We ran r2SCAN+rVV10 on the etch step (*Si)2(*SiF)GeF + F2(g) → (*Si)(*SiF)GeF2 + *SiF (F2 breaking the Ge-Si back bond; Ge in place of the reacting Si atom) on Si(100)-(2×1):F with one F on each dimer atom (cell area 1.18 nm²) (remark: not checked against measurements) and found that its ΔE from the separated reactants to the product is -6.43 eV.